rev-vdW-DF2 run on α-cristobalite SiO2(101) with 4.9 NH2 per nm², band of the scissor of NH2 bonded to Si (3 modes per cell) at the reacting site before the step N-H* + Hf(NEtMe)4 → N-Hf(NEtMe)3* + HNEtMe, 1.6 nm² cell (remark: such values missed their lab check in r2SCAN+rVV10; one of several forms of this termination) finished: harmonic wavenumber (intensity-weighted mean) = 1529 cm-1
rev-vdW-DF2 run on reaction Cu(acac)2* → Cu(CH3C(O)CHC(CH2)O)(acac)* + H* on Al-terminated θ-CuAl2(001) precovered with 2.7 CH3CH(CH2)CH3 per nm², 1.83 nm² cell, acac: acetylacetonate (remark: this method missed its lab check on clean surfaces' barriers; the surface itself rearranges; it may split as it lands; the search may have missed a lower arrangement of the layer) finished: activation barrier from the adsorbed reactant = 1.02 eV
optB88-vdW//rev-vdW-DF2 run on loss of one F atom from adsorbed SiCl3F to the Co/Si-terminated CoSi(100) surface, leaving SiCl3* and F* (remark: not checked against measurements) finished: reaction energy (each species adsorbed separately) = -0.73 eV
LAK on r²SCAN geometries run on amorphous 1:2:1 indium-gallium-zinc oxide, O atom (neighbours Ga at 1.82 Å (which has 4 O), Zn at 1.97 Å (4 O), In at 2.15 Å (6 O); 2.62 Å from the defect) at an O vacancy holding one H (charge -1; as H on metal; the missing O was bonded to 1 In, 1 Ga and 1 Zn; nearest metals In at 2.0 Å, Zn at 2.1 Å, Ga at 2.6 Å, Ga at 3.2 Å and Zn at 3.5 Å) (remark: such values missed their lab check; a learned potential made the glass; metals trap two of the electrons, and in HSE06 such forms are almost never as stable as charge +1; includes a lasting rearrangement of the glass; the sign means little, as η is near 1) finished: quadrupole coupling C_Q of ¹⁷O = -3.56 MHz, field-gradient asymmetry η = 0.97
r²SCAN ΔSCF run on amorphous In-Ga-Zn oxide (In:Ga:Zn = 1:3:2), O atom (neighbours Ga at 1.81 Å (which has 4 O), Ga at 1.82 Å (4 O); 3.42 Å from the defect) at an O vacancy holding one H (charge -1; as H on metal; the missing O was bonded to 1 In, 1 Ga and 1 Zn; nearest metals Zn at 1.5 Å, Ga at 1.6 Å, In at 2.4 Å, Ga at 3.1 Å and Zn at 3.3 Å) (remark: not checked against measurements; a learned potential made the glass; the structure isn't a minimum in HSE06; metals trap two of the electrons, and in HSE06 such forms are almost never as stable as charge +1; without the cell's charged background, about 0.2 eV higher per unit of positive charge) finished: core-level O 1s binding-energy shift (relative to its element's mean in the defect-free film) = -0.66 eV
HSE06 on r²SCAN+rVV10 geometries run on substrate-free ZrO2 film 6 cation layers thick, cut parallel to the (001) plane of the tetragonal P42/nmc crystal, 3.6 × 3.6 × 5.2 Å cell setting, +3% equibiaxial strain, adsorbate-free, no symmetry breaking allowed (remark: this method missed its lab check; keeps its phase only while its symmetry is held; the k-mesh can miss a band edge) finished: ionisation energy (from the bulk band edge, mean of both faces) = 8.42 eV
PBEsol on r²SCAN geometries run on monoclinic ZrO2(010) between TiN(001) electrodes with 5.5 more O per nm², interstitial N (0.7 Å outside the electrode's outer plane; nearest its centre are N at 0.0 Å, N at 1.4 Å and Ti at 2.0 Å) in a stack (remark: atoms' shifts narrowly missed their lab check; one small model of the interface; includes a wider rearrangement of the stack) finished: initial-state N 1s binding-energy shift caused by the defect (one atom 2.7 Å from the defect's centre) = -0.22 eV, initial-state Ti 2p binding-energy shift caused by the defect (one atom 2.9 Å from the defect's centre, the lower in value of 2 sorts there) = -0.34 eV, initial-state Ti 2p binding-energy shift caused by the defect (one atom 2.9 Å from the defect's centre, the higher in value of 2 sorts there) = -0.12 eV, initial-state O 1s binding-energy shift caused by the defect (one atom 2.9 Å from the defect's centre) = -0.04 eV, initial-state Ti 2p binding-energy shift caused by the defect (one atom 3.0 Å from the defect's centre) = -0.01 eV, initial-state N 1s binding-energy shift caused by the defect (one atom 3.2 Å from the defect's centre, the lower in value of 2 sorts there) = -0.34 eV
RPBE run on W, vacancy-assisted diffusion of substitutional Co on W sites, path: the lowest for long-range travel (remark: the same calculation in PBEsol missed its lab check) finished: lowest principal value of the saddle's elastic dipole less the ground state's orientation average (positive if it expands the crystal) = -5.2 eV, middle principal value of the saddle's elastic dipole less the ground state's orientation average (positive if it expands the crystal) = 2.1 eV, highest principal value of the saddle's elastic dipole less the ground state's orientation average (positive if it expands the crystal) = 2.5 eV
r2SCAN meta-GGA run on InGaZnO4 with an amorphous structure, O atom (bonded to 1 Ga and 2 Zn; 3.16 Å from the defect) at an O vacancy (charge 0; the missing O was bonded to 1 Ga and 3 Zn; nearest metals Ga at 1.5 Å, Zn at 1.5 Å, Zn at 2.6 Å, Zn at 2.7 Å and Ga at 3.6 Å) (remark: not checked against measurements; a learned potential made the glass; with the core hole its sign may differ) finished: initial-state O 1s binding-energy shift (relative to its element's mean in the defect-free film) = -0.06 eV, initial-state O 1s binding-energy shift (relative to the same atom without the defect) = -0.20 eV
r²SCAN+SOC + Boltzmann transport with a constant mean free path run on CaPb3 (Pm-3m), r2SCAN structure (remark: the same calculation in r2SCAN missed its lab check; the lattice has imaginary phonons at 295 K in one or more functionals) finished: apparent carrier density from the size of the mean Hall coefficient at 295 K = 0.465 ×10²² cm⁻³, Hall mobility at 295 K per nm of mean free path = 4.58 cm²/(V s)
r²SCAN+rVV10 run on acetic acid adsorbed on Ge(100)-(2×1), with one OH and one H on each dimer, and every OH on the same side of the row, molecular adsorption, coverage 0.78 nm⁻² finished: deformation energy of the surface = 0.11 eV, deformation energy of the adsorbate = 0.10 eV, interaction energy of the deformed adsorbate and surface = -1.12 eV, nonlocal dispersion term of the adsorption energy = -0.20 eV
LAK on r²SCAN geometries run on heavily germanium-doped In2O3 (Ia-3) with 6.25% indium-site substitution (1.9×10²¹ cm⁻³), neutral dopant in a periodic supercell, site coordinated by 6 O, undoped r2SCAN lattice parameters, site symmetry -3, without SOC (remark: not checked against measurements; another form is close in energy, and other methods may prefer it) finished: shift of the valence band edge on doping (aligned at the host's cores) = -0.038 eV, spectral weight kept by the valence band edge = 89 %, share of the valence band edge on Ge = 0.2 %, shift of the conduction band edge on doping (aligned at the host's cores) = -0.184 eV, spectral weight kept by the conduction band edge = 96 %, share of the conduction band edge on Ge = 4.0 %
PBE0-D3(BJ)//ωB97X-D3(BJ) run on gas-phase dissociative ionization e⁻ + MoO2(Me-amd) → MoO2 + Me-amd⁺ (rearranged) + 2 e⁻, Me-amd: N,N'-dimethylacetamidinato (remark: not checked against measurements) finished: thermochemical threshold energy at 0 K = 13.22 eV
r²SCAN-D4//ωB97X-D3(BJ) run on gas-phase dissociative electron attachment e⁻ + HCOOMe → CH3OCO⁻ + H, parent molecule: methyl formate (remark: not checked against measurements) finished: thermochemical threshold energy at 0 K = 2.91 eV
DD-RSH-CAM run on 4H-CSi, Ag dopant on a C site, lattice site of multiplicity 2 and Wyckoff letter b, bonded to 4 Si, bond lengths averaging 1.88 Å finished: distance from the Ag atom to its nearest neighbour, Si (charge 0) = 2.32 Å, displacement of the Ag atom from the lattice site (charge 0) = 0.44 Å, distance from the Ag atom to its nearest neighbour, Si (charge -1) = 2.29 Å, displacement of the Ag atom from the lattice site (charge -1) = 0.37 Å
r²SCAN+rVV10//rev-vdW-DF2 run on Ru(C5H5)2 (solid), molecular crystal, orthorhombic, sp. gr. Pnma, 4 f.u. per unit cell (remark: the same calculation in rev-vdW-DF2 missed its lab check on differences between like compounds) finished: static sublimation energy (no vibrations) = 96.9 kJ/mol, sublimation enthalpy at 298 K = 90.7 kJ/mol